DFT results

Task: estimate the PET-OMat-S (machine-learned potential) result for orthorhombic Na2Bi2S3Se in Imm2, orthorhombic (uniaxially strained by -2.4% along [010]).
Answer: ΔE vs. the undeformed cell 5.355 meV per atom and stress along the uniaxial loading direction (positive for tension) -3.030 GPa

Q: What does DFT-PBE give for hexagonal sodium peroxide in P-62m, hexagonal ((11-20) in-plane biaxial strain of -1.6%)?
A: The calculated Eg is 1.8 eV.

Q: What does DFT-r2SCAN give for D019 yttrium trialuminide (remark: without LO-TO splitting)?
A: The highest phonon wavenumber at q = 0 (without LO–TO splitting) is 342 cm-1.

Task: estimate the HSE06@PBE result for a sheet of HgSbSeS2 (+0.8% in-plane biaxial strain).
Answer: ionization potential (IP) 6.4 eV